Calculated properties

[r²SCAN+rVV10] a shorted capacitor of wurtzite GaN (0001) between Zr-ended ZrB2(0001) electrodes, 8 cation planes thick, AlB2-type ZrB2 strained to fit the film, abrupt single-domain model, at the interface that the polarization points toward (remark: not checked against measurements; the film reconstructed here): area-normalised count of contacts from film nitrogen to electrode zirconium = 34.2 per nm², smallest interatomic separation between film-side N and electrode-side Zr = 2.40 Å, interatomic distance averaged over N(film)···Zr(electrode) contacts = 2.41 Å, area-normalised count of contacts from film gallium to electrode zirconium = 34.2 per nm², smallest interatomic separation between film-side Ga and electrode-side Zr = 3.13 Å, interatomic distance averaged over Ga(film)···Zr(electrode) contacts = 3.14 Å